{"formula": "CaPt6B2", "sg": "P6/mmm", "xc": "HSE12s", "DOS within ~0.2 eV of EF [states/eV per atom]": 0.224}
{"formula": "Al2Os2LuB", "sg": "P4/mmm, no. 123", "xc": "AM05+U+SOC", "computed band-gap energy [eV]": 0.00}
{"formula": "ordered TiSSe0.5Te0.5", "sg": "P3m1, no. 156", "xc": "rev-vdW-DF2", "ΔEf [eV/atom]": -1.24}
{"formula": "Hf3SiC", "sg": "Pm-3m, no. 221", "xc": "AM05", "DOS within ~0.2 eV of EF [states/eV per atom]": 0.703}